First-principles data

| crystal | method | smallest bond length between Si of the adsorbate and Cu of the surface [Å] | carbon–silicon bond length in the adsorbate [Å] |
|---|---|---|---|
| Si(CH3)3 on the (111) surface of copper | rev-vdW-DF2 | 2.62 | 1.90 |